DFT results

NiCuAl2 (#123) was studied in PBEsol, where its V/N equals 12.3 Å³/atom.